First-principles data

PBEsol (partly with r2SCAN force constants) + T-matrix and Boltzmann transport predicts that Cl_O in β-Ga2O3 (threefold-coordinated O site with two octahedral Ga neighbors, +1 charge state, free-carrier scattering neglected, defect concentration 1 × 10²⁰ cm⁻³) (remark: the same calculation in r2SCAN missed its lab check on dopants that give free carriers; the defect's scattering is probably a little low) has a mean phonon-defect scattering rate from the force-constant change alone (1.5 THz) of 1.1 ns⁻¹, a mean phonon-defect scattering rate from the force-constant change alone (2 THz) of 5.6 ns⁻¹, a mean phonon-defect scattering rate from the force-constant change alone (3 THz) of 49 ns⁻¹, a mean phonon-defect scattering rate from the force-constant change alone (4 THz) of 55 ns⁻¹ and a mean phonon-defect scattering rate from the force-constant change alone (6 THz) of 65 ns⁻¹.

r2SCAN + T-matrix and Boltzmann transport gives Fe_i in 3C-SiC (defect charge +2, concentration 1e20 cm⁻³, carrier-phonon scattering not included) (remark: this method missed its lab check on dopants that give free carriers; the defect's scattering is probably a little low) a mean phonon-defect scattering rate from the force-constant change alone (2 THz) of 0.034 ns⁻¹, a mean phonon-defect scattering rate from the force-constant change alone (3 THz) of 0.19 ns⁻¹, a mean phonon-defect scattering rate from the force-constant change alone (4 THz) of 0.69 ns⁻¹, a mean phonon-defect scattering rate from the force-constant change alone (6 THz) of 5.1 ns⁻¹, a mean phonon-defect scattering rate from the force-constant change alone (8 THz) of 67 ns⁻¹ and a mean phonon-defect scattering rate from the force-constant change alone (12 THz) of 120 ns⁻¹.